Computed values

Crystal; Case; Functional; Remark; Result
F on O's site in amorphous Ga-Zn oxide (Ga:Zn = 1:2); mean over 3 sites with 2 Ga + 1 Zn around the replaced O; HSE06 hybrid DFT; "a learned potential made the glass; not checked against measurements"; "V_O filling energy per ½F₂ (charge 0 vacant, +1 occupied, εF at the CBM, negative if energy is released) -4.05 eV; V_O filling energy per ½F₂ (charge +2 vacant, +1 occupied, εF at the CBM, negative if energy is released) -5.17 eV"
substitutional chlorine impurity (Cl_O) in an amorphous oxide of Ga and Zn in the atomic ratio 2:1; mean over 3 sites with 3 Ga around the replaced O; HSE06 hybrid DFT; "a learned potential made the glass; not checked against measurements"; V_O filling energy per ½Cl₂ (charge 0 vacant, +1 occupied, εF at the CBM, negative if energy is released) -1.16 eV
N on O's site in amorphous Ga-Zn oxide (Ga:Zn = 1:1); at an O site originally bonded to Ga at 1.85 Å, Ga at 1.89 Å, Zn at 1.97 Å; DD-PBE0; "a learned potential made the glass; not checked against measurements, and a related check on crystals missed; one site in one model; includes a lasting rearrangement of the glass"; "V_O filling energy per ½N₂ (charge 0 vacant, -1 occupied, εF at the CBM, negative if energy is released) -1.49 eV; V_O filling energy per ½N₂ (charge +2 vacant, -1 occupied, εF at the CBM, negative if energy is released) -2.83 eV"
single Cl-for-O substitution in a low-density model of amorphous InGaZnO₄ at 4.75 g/cm³; at an O site originally bonded to Zn at 1.95 Å, Zn at 2.00 Å, Zn at 2.05 Å, In at 2.06 Å; HSE06 (relaxed in HSE06); "a learned potential made the glass; not checked against measurements; one site in one model; includes a lasting rearrangement of the glass"; "V_O filling energy per ½Cl₂ (charge 0 vacant, +1 occupied, εF at the CBM, negative if energy is released) -1.98 eV; V_O filling energy per ½Cl₂ (charge +2 vacant, +1 occupied, εF at the CBM, negative if energy is released) -2.40 eV"